Calculations on the first intermediate in the cleavage of the V–O bond of the V2O5 cluster model VO(OH)2-OVO(OH)2 by HF in aqueous solution (3 further explicit waters, etchant at 1 mol/L, a path on which the metal first binds the new group; at this point: with the bond whole and a new group other than water on the metal) with ωB97M-V/SMD//B3LYP-D4 yield a V-O Wiberg bond order (bond to the leaving group) of 0.72, a partial charge on the central V from IAO population analysis of 1.49 e, a q_IAO(leaving O) of -0.76 e and a Wiberg bond order of the new V–F bond of 0.66.